Relaxed structures from a DFT study of interstitial N at the C core of the Frank partial of vacancy type in SiC (P63mc)

They can include metastable forms and reference structures, such as a clean host or a free molecule. Learned potentials proposed many of the starting structures, and made any amorphous part.

The defect in the dipole's cell (C360NSi360, net moment 1 μB), relaxed in r2SCAN:
721
Lattice="15.9459 -19.0004 0.0069 16.0182 19.0004 0.1043 0 0 12.3107" pbc="T T T"
Si 19.474 -8.432 0.047
C 14.2 -6.486 0.045
C 10.732 -3.716 0.048
C 21.253 -8.995 0.051
C 19.484 -6.546 0.065
Si 15.989 -5.931 0.06
Si 21.24 -5.862 0.069
C 16.039 -4.06 0.089
C 21.257 -3.999 0.085
Si 17.807 -3.438 0.094
Si 12.579 -3.35 0.079
C 17.886 -1.566 0.125
C 12.782 -1.516 0.124
Si 11.11 -0.912 0.125
Si 16.155 -0.939 0.132
Si 21.363 -0.905 0.126
C 9.038 2.87 0.115
C 14.299 3.406 0.138
C 19.492 3.421 0.131
Si 10.754 3.782 0.132
Si 21.256 3.981 0.125
Si 16.044 4.057 0.13
C 10.695 5.617 0.103
Si 7.111 5.756 0.061
C 21.278 5.848 0.1
C 16.012 5.928 0.109
Si 12.467 6.384 0.106
Si 17.776 6.569 0.104
C 7.127 7.658 0.061
C 12.47 8.256 0.09
C 17.768 8.461 0.087
Si 10.661 8.687 0.081
Si 15.993 9.078 0.087
C 10.664 10.564 0.065
N 11.175 0.891 0.176
C 16.131 0.926 0.16
C 21.261 0.918 0.233
Si 19.54 1.548 0.176
Si 14.41 1.551 0.171
Si 9.403 1.092 0.27
Si 6.368 0.332 1.325
Si 4.452 -2.306 1.45
C 4.487 -0.346 1.386
Si 0.78 0.323 1.449
C 25.278 0.464 1.431
C 16.779 -16.752 1.488
C 18.616 -14.198 1.531
C 13.235 -14.035 1.514
Si 15.03 -13.487 1.524
C 15.043 -11.567 1.548
C 9.732 -11.096 1.526
Si 13.286 -10.822 1.542
C 7.946 -8.385 1.51
Si 11.516 -8.148 1.544
C 6.167 -5.671 1.492
Si 7.972 -5.218 1.486
C 8.011 -3.283 1.457
C 2.623 -2.902 1.465
Si 27.188 0.529 1.526
C 6.312 2.348 1.492
Si 2.656 2.879 1.487
Si 20.4 -13.51 1.554
C 20.401 -11.583 1.576
Si 18.606 -10.993 1.565
C 18.599 -9.094 1.58
C 13.268 -8.927 1.557
C 23.925 -8.746 1.601
Si 16.832 -8.456 1.576
Si 22.119 -8.302 1.595
C 16.848 -6.567 1.597
C 22.12 -6.437 1.606
C 11.524 -6.262 1.559
Si 18.615 -5.936 1.607
Si 13.345 -5.834 1.587
Si 23.867 -5.706 1.602
C 18.652 -4.064 1.629
C 13.407 -3.98 1.625
C 23.846 -3.889 1.601
Si 15.197 -3.422 1.634
Si 20.405 -3.401 1.63
Si 9.853 -3.043 1.587
Si 25.496 -2.966 1.598
C 29.109 -2.934 1.583
C 10.145 -1.222 1.644
Si 24.23 -1.086 1.561
C 30.893 -0.307 1.563
C 27.37 2.523 1.583
Si 29.185 3.026 1.593
Si 8.034 3.317 1.633
Si 23.882 3.792 1.587
C 8.028 5.221 1.606
C 23.935 5.646 1.6
C 13.369 5.835 1.648
C 18.642 5.93 1.646
Si 25.755 6.001 1.614
Si 9.775 6.107 1.636
Si 15.13 6.535 1.645
Si 20.42 6.503 1.637
C 9.797 7.984 1.621
Si 7.981 8.38 1.603
C 15.122 8.42 1.628
C 20.418 8.388 1.622
Si 23.995 8.721 1.617
Si 13.332 8.946 1.626
Si 18.656 9.072 1.623
C 13.319 10.842 1.609
C 18.639 10.97 1.608
Si 11.51 11.303 1.603
Si 22.204 11.413 1.61
Si 16.857 11.631 1.608
C 11.495 13.215 1.594
C 16.838 13.553 1.592
Si 13.215 14.091 1.59
Si 18.633 14.17 1.59
Si 14.967 16.755 1.573
C 15.296 -1.556 1.673
C 20.497 -1.544 1.661
Si 13.579 -0.929 1.699
Si 18.744 -0.935 1.668
C 9.165 -0.114 1.657
C 13.555 0.915 1.71
C 18.69 0.927 1.709
Si 16.964 1.561 1.698
C 11.672 3.296 1.669
C 16.897 3.437 1.672
C 22.095 3.357 1.667
Si 13.419 3.987 1.671
Si 18.649 4.053 1.667
Si 11.839 1.498 1.772
Si 22.183 1.5 1.802
C 8.025 0.118 2.386
C 6.974 -0.695 2.918
Si 24.471 1.268 2.93
C 14.041 -16.691 3.024
Si 15.868 -16.098 3.032
C 8.834 -5.949 3.037
Si 5.283 -4.98 3.026
C 5.292 -3.065 3.002
Si 7.111 -2.599 2.99
C 1.702 -0.328 2.981
Si 3.537 0.302 2.954
C 3.574 2.237 3.022
Si 5.38 2.927 3.044
C 15.913 -14.171 3.059
Si 17.71 -13.554 3.073
Si 12.382 -13.297 3.056
C 17.718 -11.635 3.098
C 12.386 -11.381 3.077
Si 15.942 -10.969 3.092
Si 21.263 -10.881 3.123
Si 10.638 -10.571 3.068
C 15.937 -9.072 3.109
C 21.254 -8.996 3.129
C 10.602 -8.675 3.076
Si 14.18 -8.366 3.102
Si 19.475 -8.433 3.125
Si 24.799 -8.037 3.142
Si 8.847 -7.853 3.05
C 14.2 -6.486 3.123
C 19.484 -6.546 3.143
C 24.801 -6.169 3.14
Si 15.988 -5.931 3.139
Si 21.24 -5.862 3.147
Si 10.662 -5.577 3.1
Si 26.521 -5.261 3.139
C 10.713 -3.706 3.142
Si 22.997 -3.31 3.139
C 26.494 -3.335 3.135
Si 28.158 -2.328 3.118
C 23.16 -1.419 3.123
C 28.069 -0.271 3.08
Si 29.956 0.354 3.102
C 24.704 3.098 3.11
Si 26.543 3.322 3.128
C 5.377 4.883 3.089
Si 7.112 5.751 3.14
Si 23.078 6.324 3.147
C 7.128 7.655 3.138
C 10.664 10.563 3.143
C 21.301 10.843 3.149
C 15.972 10.978 3.149
Si 14.173 11.553 3.146
Si 19.529 11.572 3.148
C 14.144 13.492 3.131
C 19.507 13.482 3.133
Si 15.923 14.185 3.129
C 15.897 16.113 3.114
Si 17.715 16.745 3.105
C 16.038 -4.06 3.169
C 21.258 -3.999 3.163
Si 17.805 -3.437 3.173
Si 12.556 -3.341 3.17
C 17.881 -1.565 3.204
C 12.701 -1.512 3.237
Si 16.147 -0.937 3.215
Si 21.363 -0.905 3.204
C 16.116 0.928 3.232
C 8.999 2.933 3.198
C 14.291 3.406 3.214
C 19.492 3.421 3.209
Si 10.736 3.767 3.214
Si 21.256 3.981 3.203
Si 16.037 4.056 3.207
C 26.604 5.25 3.15
C 10.697 5.613 3.178
C 21.278 5.847 3.177
C 16.01 5.927 3.187
Si 12.463 6.382 3.184
Si 17.775 6.568 3.182
C 23.077 8.203 3.154
C 12.47 8.255 3.167
C 17.768 8.46 3.165
Si 10.661 8.686 3.159
Si 21.322 8.95 3.158
Si 15.993 9.076 3.165
Si 10.993 -0.877 3.284
C 10.984 0.911 3.308
C 21.261 0.919 3.311
Si 14.387 1.548 3.252
Si 19.54 1.548 3.253
Si 9.142 1.125 3.487
Si 6.189 0.193 4.41
C 7.986 -3.353 4.533
C 2.601 -2.919 4.547
Si 4.416 -2.335 4.531
C 4.396 -0.381 4.501
Si 0.773 0.322 4.532
C 25.279 0.464 4.509
C 16.777 -16.754 4.568
C 18.615 -14.199 4.609
C 13.235 -14.035 4.591
Si 15.03 -13.488 4.602
Si 20.4 -13.51 4.634
C 15.043 -11.568 4.626
C 9.732 -11.097 4.604
Si 18.606 -10.993 4.643
Si 13.286 -10.822 4.62
C 13.267 -8.928 4.634
C 7.945 -8.389 4.589
Si 11.515 -8.149 4.621
C 11.522 -6.264 4.637
C 6.156 -5.689 4.57
Si 7.963 -5.249 4.568
Si 24.231 -1.086 4.638
C 30.889 -0.308 4.643
Si 27.188 0.528 4.604
C 6.322 2.278 4.568
Si 2.652 2.878 4.568
C 20.401 -11.584 4.655
C 18.599 -9.095 4.658
C 23.926 -8.748 4.679
Si 16.832 -8.456 4.654
Si 22.12 -8.303 4.673
C 16.848 -6.567 4.674
C 22.12 -6.438 4.683
Si 18.616 -5.936 4.684
Si 13.344 -5.835 4.665
Si 23.868 -5.706 4.679
C 18.653 -4.064 4.706
C 13.403 -3.983 4.702
C 23.847 -3.89 4.678
Si 15.191 -3.42 4.711
Si 20.405 -3.401 4.707
Si 9.803 -3.023 4.682
Si 25.496 -2.966 4.676
C 29.108 -2.935 4.661
C 15.283 -1.554 4.749
C 20.496 -1.544 4.738
Si 18.742 -0.935 4.744
C 27.37 2.523 4.66
Si 29.185 3.026 4.671
Si 8.02 3.325 4.717
C 16.894 3.438 4.747
C 22.095 3.357 4.744
Si 23.882 3.792 4.665
Si 18.647 4.053 4.744
C 8.021 5.229 4.697
C 23.935 5.646 4.678
C 13.372 5.839 4.726
C 18.641 5.93 4.723
Si 25.755 6 4.691
Si 9.776 6.101 4.714
Si 15.129 6.536 4.724
Si 20.42 6.502 4.715
C 9.798 7.981 4.699
Si 7.981 8.377 4.681
C 15.123 8.421 4.707
C 20.418 8.387 4.701
Si 23.995 8.718 4.695
Si 13.331 8.944 4.704
Si 18.656 9.07 4.703
C 13.319 10.841 4.687
C 18.637 10.967 4.691
Si 11.51 11.302 4.681
Si 22.198 11.404 4.69
Si 16.854 11.627 4.687
C 11.495 13.215 4.672
C 16.831 13.547 4.673
Si 13.214 14.09 4.668
Si 18.623 14.159 4.668
Si 14.965 16.753 4.652
C 9.927 -1.18 4.832
Si 13.559 -0.92 4.775
C 13.551 0.924 4.791
C 18.686 0.928 4.783
Si 11.811 1.503 4.838
Si 16.959 1.562 4.771
C 11.676 3.317 4.756
Si 13.411 3.99 4.751
Si 22.184 1.5 4.879
C 8.745 -0.068 5.127
C 7.268 -0.553 5.728
Si 7.167 -2.519 6.014
Si 3.514 0.297 6.048
Si 24.471 1.268 6.008
C 14.04 -16.691 6.103
Si 15.867 -16.098 6.111
C 15.913 -14.171 6.138
Si 12.382 -13.298 6.134
Si 10.638 -10.572 6.146
Si 8.848 -7.857 6.13
C 8.834 -5.958 6.116
Si 5.306 -4.958 6.102
C 5.334 -3.012 6.073
C 1.689 -0.329 6.071
C 3.572 2.234 6.101
Si 5.388 2.911 6.119
Si 17.709 -13.554 6.151
C 17.718 -11.635 6.176
C 12.386 -11.381 6.154
Si 15.942 -10.969 6.169
Si 21.263 -10.88 6.201
C 15.937 -9.073 6.186
C 21.254 -8.995 6.207
C 10.602 -8.677 6.154
Si 14.18 -8.367 6.179
Si 19.475 -8.433 6.202
Si 24.799 -8.038 6.219
C 14.2 -6.488 6.2
C 19.485 -6.547 6.22
C 24.801 -6.17 6.218
Si 15.988 -5.931 6.215
Si 21.24 -5.863 6.224
Si 10.661 -5.576 6.175
Si 26.521 -5.261 6.217
C 16.038 -4.06 6.243
C 21.258 -4 6.24
C 10.707 -3.707 6.215
Si 17.804 -3.437 6.249
Si 12.551 -3.34 6.242
Si 22.997 -3.31 6.217
C 26.493 -3.335 6.213
Si 28.157 -2.328 6.197
C 23.16 -1.419 6.2
C 28.069 -0.271 6.159
Si 29.954 0.354 6.182
C 24.704 3.097 6.188
Si 26.543 3.322 6.206
C 5.378 4.874 6.165
C 26.604 5.25 6.228
Si 7.11 5.755 6.224
Si 23.078 6.324 6.226
C 7.126 7.657 6.221
C 23.077 8.203 6.233
C 12.469 8.252 6.245
C 17.768 8.46 6.245
Si 10.661 8.684 6.237
Si 21.322 8.949 6.238
Si 15.993 9.077 6.244
C 10.663 10.562 6.221
C 21.302 10.841 6.231
C 15.972 10.978 6.229
Si 14.173 11.553 6.224
Si 19.536 11.579 6.226
C 14.143 13.491 6.211
C 19.522 13.5 6.21
Si 15.922 14.184 6.209
C 15.894 16.112 6.195
Si 17.709 16.744 6.189
C 17.88 -1.565 6.278
C 12.688 -1.511 6.31
Si 10.974 -0.875 6.347
Si 16.145 -0.935 6.286
Si 21.365 -0.905 6.28
C 16.119 0.93 6.308
Si 19.54 1.549 6.328
Si 14.389 1.551 6.321
C 8.984 2.865 6.269
C 14.293 3.409 6.291
C 19.492 3.421 6.285
Si 10.731 3.747 6.289
Si 21.255 3.981 6.28
Si 16.037 4.057 6.284
C 10.689 5.602 6.259
C 21.278 5.848 6.255
C 16.011 5.929 6.265
Si 12.46 6.377 6.261
Si 17.775 6.568 6.26
C 11.036 0.915 6.41
C 21.261 0.919 6.386
Si 9.215 1.023 6.545
Si 6.346 0.24 7.414
C 4.486 -0.355 7.536
C 16.778 -16.752 7.647
C 6.165 -5.676 7.647
Si 7.969 -5.229 7.635
C 7.998 -3.318 7.589
C 2.623 -2.903 7.622
Si 4.449 -2.307 7.602
Si 0.772 0.323 7.614
C 25.278 0.464 7.587
C 6.345 2.29 7.648
Si 2.655 2.88 7.646
C 18.615 -14.198 7.687
C 13.234 -14.035 7.669
Si 15.029 -13.487 7.68
Si 20.401 -13.514 7.71
C 15.043 -11.568 7.703
C 20.401 -11.586 7.732
C 9.732 -11.097 7.682
Si 18.607 -10.994 7.72
Si 13.286 -10.822 7.697
C 18.6 -9.095 7.735
C 13.267 -8.928 7.711
Si 16.832 -8.457 7.731
C 7.945 -8.388 7.669
Si 11.516 -8.149 7.698
C 11.523 -6.263 7.712
Si 13.345 -5.835 7.739
C 29.108 -2.935 7.74
Si 24.23 -1.086 7.716
C 30.888 -0.307 7.725
Si 27.187 0.528 7.682
C 27.369 2.523 7.738
Si 29.184 3.026 7.75
Si 23.881 3.792 7.743
C 16.839 13.554 7.75
Si 13.214 14.091 7.747
Si 18.635 14.171 7.746
Si 14.965 16.755 7.732
C 23.926 -8.748 7.757
Si 22.12 -8.303 7.75
C 16.849 -6.568 7.751
C 22.12 -6.437 7.761
Si 18.616 -5.936 7.76
Si 23.868 -5.706 7.757
C 18.654 -4.065 7.781
C 13.405 -3.984 7.775
C 23.846 -3.889 7.756
Si 15.193 -3.42 7.785
Si 20.406 -3.401 7.784
Si 9.818 -3.016 7.758
Si 25.495 -2.966 7.754
C 15.287 -1.555 7.821
C 20.499 -1.544 7.813
Si 13.564 -0.918 7.839
Si 18.747 -0.935 7.817
Si 16.965 1.562 7.844
Si 8.031 3.311 7.782
C 11.682 3.32 7.837
C 16.897 3.439 7.824
C 22.095 3.357 7.822
Si 13.415 3.993 7.826
Si 18.648 4.053 7.821
C 8.028 5.218 7.772
C 23.934 5.646 7.756
C 13.373 5.841 7.804
C 18.642 5.93 7.801
Si 25.755 6 7.769
Si 9.777 6.098 7.791
Si 15.13 6.538 7.8
Si 20.421 6.503 7.793
C 9.798 7.979 7.779
Si 7.982 8.377 7.76
C 15.123 8.422 7.785
C 20.418 8.388 7.78
Si 23.994 8.719 7.774
Si 13.331 8.944 7.781
Si 18.657 9.074 7.781
C 13.318 10.841 7.765
C 18.641 10.974 7.769
Si 11.51 11.302 7.759
Si 22.202 11.411 7.767
Si 16.857 11.632 7.764
C 11.495 13.215 7.75
C 9.954 -1.179 7.924
C 13.573 0.925 7.872
C 18.691 0.928 7.859
Si 11.84 1.508 7.915
Si 22.183 1.5 7.957
C 8.774 -0.073 8.195
C 7.292 -0.551 8.789
C 5.349 -2.999 9.149
Si 7.182 -2.505 9.082
C 1.72 -0.323 9.139
Si 3.565 0.308 9.108
Si 24.47 1.268 9.086
C 14.04 -16.69 9.181
Si 15.867 -16.097 9.188
C 15.912 -14.17 9.215
Si 17.708 -13.553 9.228
Si 12.381 -13.297 9.212
C 12.385 -11.38 9.232
Si 15.942 -10.968 9.247
Si 10.637 -10.571 9.223
C 10.602 -8.675 9.231
Si 8.848 -7.849 9.206
C 8.836 -5.944 9.19
Si 5.313 -4.946 9.179
C 28.068 -0.27 9.237
C 3.586 2.241 9.176
Si 5.399 2.916 9.196
C 5.381 4.876 9.241
C 17.717 -11.634 9.253
Si 21.263 -10.881 9.277
C 15.938 -9.072 9.264
C 21.254 -8.995 9.284
Si 14.181 -8.367 9.256
Si 19.475 -8.433 9.28
Si 24.799 -8.037 9.297
C 14.202 -6.488 9.275
C 19.484 -6.546 9.298
C 24.801 -6.169 9.296
Si 15.99 -5.932 9.291
Si 21.24 -5.862 9.302
Si 10.666 -5.574 9.251
Si 26.52 -5.26 9.295
C 16.041 -4.062 9.317
C 21.257 -3.999 9.317
C 10.719 -3.703 9.292
Si 17.808 -3.438 9.324
Si 12.563 -3.342 9.316
Si 22.996 -3.31 9.295
C 26.493 -3.334 9.291
Si 28.157 -2.328 9.275
C 23.16 -1.419 9.278
Si 29.954 0.355 9.26
C 8.995 2.863 9.344
C 24.704 3.097 9.266
Si 26.543 3.322 9.284
C 26.604 5.25 9.306
C 10.692 5.601 9.34
Si 7.114 5.749 9.298
C 21.278 5.848 9.333
C 16.013 5.93 9.342
Si 23.078 6.325 9.304
Si 12.462 6.378 9.338
Si 17.777 6.57 9.338
C 7.128 7.653 9.298
C 23.078 8.204 9.311
C 12.469 8.253 9.324
C 17.769 8.463 9.322
Si 10.661 8.685 9.314
Si 21.323 8.953 9.316
Si 15.994 9.079 9.32
C 10.663 10.563 9.299
C 21.305 10.848 9.308
C 15.974 10.981 9.306
Si 14.175 11.555 9.301
Si 19.539 11.586 9.304
C 14.147 13.494 9.288
C 19.53 13.508 9.288
Si 15.927 14.189 9.286
C 15.903 16.117 9.271
Si 17.725 16.752 9.264
C 17.891 -1.566 9.351
C 12.712 -1.513 9.383
Si 11.006 -0.874 9.414
Si 16.161 -0.937 9.354
Si 21.364 -0.905 9.358
C 16.136 0.928 9.385
Si 19.539 1.548 9.406
Si 14.415 1.554 9.388
C 14.299 3.41 9.368
C 19.492 3.421 9.363
Si 10.737 3.747 9.364
Si 21.255 3.981 9.358
Si 16.042 4.059 9.361
C 11.063 0.917 9.493
C 21.261 0.918 9.465
Si 9.241 1.029 9.598
Si 6.36 0.248 10.502
C 4.505 -0.35 10.615
C 16.78 -16.751 10.721
C 13.234 -14.034 10.747
C 7.947 -8.382 10.745
C 6.171 -5.666 10.724
Si 7.975 -5.216 10.714
C 8.012 -3.297 10.67
C 2.632 -2.898 10.7
Si 4.461 -2.3 10.679
Si 0.785 0.325 10.685
C 25.278 0.464 10.665
C 6.354 2.301 10.731
Si 2.656 2.881 10.719
C 18.616 -14.196 10.762
Si 15.03 -13.487 10.757
Si 20.399 -13.507 10.783
C 15.043 -11.567 10.781
C 20.4 -11.582 10.807
C 9.732 -11.096 10.759
Si 18.605 -10.992 10.797
Si 13.287 -10.822 10.775
C 18.599 -9.094 10.813
C 13.269 -8.928 10.789
C 23.926 -8.746 10.834
Si 16.832 -8.456 10.809
Si 22.119 -8.302 10.828
Si 11.517 -8.15 10.774
C 16.848 -6.567 10.829
C 22.12 -6.437 10.839
C 11.527 -6.267 10.787
Si 18.615 -5.936 10.839
Si 13.348 -5.838 10.815
Si 23.867 -5.706 10.835
C 13.414 -3.986 10.849
C 23.846 -3.889 10.834
Si 9.835 -3.013 10.832
Si 25.495 -2.966 10.831
C 29.11 -2.933 10.816
Si 24.23 -1.086 10.794
C 30.895 -0.305 10.798
Si 27.187 0.529 10.76
C 27.369 2.523 10.816
Si 29.184 3.027 10.827
Si 23.881 3.792 10.821
C 23.935 5.646 10.834
Si 25.755 6.001 10.847
Si 7.981 8.38 10.836
C 13.319 10.842 10.842
C 18.642 10.976 10.845
Si 11.51 11.303 10.836
Si 22.205 11.418 10.844
Si 16.859 11.634 10.842
C 11.496 13.216 10.827
C 16.843 13.556 10.827
Si 13.216 14.092 10.823
Si 18.64 14.176 10.824
Si 14.97 16.757 10.807
C 18.653 -4.064 10.86
Si 15.204 -3.424 10.86
Si 20.405 -3.401 10.862
C 15.319 -1.56 10.891
C 20.498 -1.544 10.893
Si 13.611 -0.926 10.894
Si 18.745 -0.936 10.898
C 13.606 0.919 10.944
C 18.691 0.927 10.94
Si 11.908 1.518 10.947
Si 16.967 1.561 10.927
Si 8.041 3.312 10.853
C 11.69 3.311 10.925
C 16.897 3.438 10.903
C 22.095 3.357 10.9
Si 13.429 3.997 10.906
Si 18.649 4.053 10.9
C 8.031 5.215 10.851
C 13.375 5.841 10.881
C 18.643 5.93 10.879
Si 9.776 6.104 10.866
Si 15.133 6.539 10.878
Si 20.421 6.504 10.87
C 9.797 7.982 10.855
C 15.123 8.422 10.862
C 20.418 8.39 10.857
Si 23.995 8.722 10.851
Si 13.332 8.946 10.858
Si 18.658 9.076 10.858
C 10 -1.166 10.996
Si 22.182 1.5 11.035
C 8.829 -0.054 11.252
C 7.325 -0.52 11.887
C 5.358 -2.989 12.229
Si 7.193 -2.484 12.173
C 1.718 -0.322 12.213
Si 3.565 0.31 12.185
Si 24.47 1.268 12.163
C 3.58 2.244 12.248
C 14.042 -16.69 12.257
Si 15.869 -16.097 12.265
C 15.914 -14.17 12.292
Si 17.71 -13.554 12.305
Si 12.382 -13.297 12.289
C 17.718 -11.634 12.331
C 12.386 -11.38 12.31
Si 15.942 -10.968 12.325
Si 10.637 -10.569 12.301
C 15.937 -9.072 12.342
C 10.602 -8.673 12.309
Si 14.181 -8.367 12.335
Si 8.848 -7.847 12.284
C 8.838 -5.938 12.269
Si 10.672 -5.581 12.323
Si 5.317 -4.94 12.258
C 28.07 -0.27 12.313
Si 29.957 0.355 12.335
Si 5.382 2.937 12.269
C 24.704 3.098 12.343
C 5.377 4.889 12.313
C 15.903 16.117 12.347
Si 17.725 16.752 12.339
Si 21.262 -10.88 12.355
Si 24.799 -8.036 12.374
C 24.801 -6.169 12.373
Si 26.521 -5.26 12.372
Si 22.996 -3.31 12.373
C 26.494 -3.334 12.368
Si 28.158 -2.327 12.351
C 23.159 -1.419 12.356
Si 26.543 3.322 12.361
C 26.604 5.251 12.384
Si 23.078 6.325 12.381
C 23.078 8.205 12.387
Si 21.323 8.954 12.392
C 21.305 10.848 12.384
C 15.973 10.98 12.382
Si 14.174 11.555 12.378
Si 19.54 11.586 12.381
C 14.147 13.494 12.364
C 19.533 13.511 12.367
Si 15.926 14.189 12.362
